DFT results

Task: estimate the r2SCAN+rVV10 result for hydroxylated monoclinic HfO2(-111), with 2.3 terminal OH and 2.3 bridging OH per nm², after adsorbing 3.1 HF per nm² (1.31 nm² cell) (remark: from a provisional projection).
Answer: mean F-Hf ICOHP (added F bonded to 1 Hf) -5.22 eV and mean F-Hf bond order ICOBI (added F bonded to 1 Hf) 0.57